DFT-PBE predicts that HgSnS2 (P4mm) has a Fermi velocity averaged over the Fermi surface of 8.096 10⁵ m/s.
PBE+D4 predicts that LiC (I41/acd) has a theoretical band gap of 3.37 eV.
rVV10 gives GaAlNP (Pmm2) ((010) in-plane biaxial strain of -1%) (remark: doubtful) a DOS near E_F (about ±0.2 eV) of 0.040 states/eV per atom.
DFT-PBEsol gives GeSiO4 (Cmmm) a theoretical min. direct gap of 3.048 eV.